Computed values

Crystal & System & Method & Remark & ¹¹⁵In quadrupole coupling C_Q (eQV_zz/h) [MHz] & Quadrupolar asymmetry parameter η_Q \\
\hline
amorphous InGaZnO4 of low density (4.75 g/cm³) & In atom (bonded to 5 O; 2.55 Å from the defect) at interstitial H (charge -1; as a hydroxyl; nearest metals Ga at 2.3 Å, In at 2.6 Å, Zn at 3.0 Å, Ga at 3.1 Å and In at 3.1 Å) & r²SCAN & such values missed their lab check, which had only other elements; a learned potential made the glass; metals trap two of the electrons, and in HSE06 such forms are almost never as stable as charge +1 & -212 & 0.48 \\